Simulation summary

r²SCAN with semicore states run on InGaZnO₄ in a low-density amorphous state at 5.53 g/cm³, O atom (bonded to 1 In, 1 Ga and 1 Zn at 1.84 to 2.07 Å), defect-free, melt-quenched sample 2 (remark: such values missed their lab check; a learned potential made the glass) finished: ¹⁷O NMR quadrupolar coupling parameter C_Q = 4.23 MHz